Calculated properties

| Compound | Space group | Theory | Density of states within about 0.4 eV of the Fermi energy [states/eV per atom] |
|---|---|---|---|
| CaMg$_{6}$Zn$_{6}$ | P6/mmm | DFT-PBEsol | 0.315 |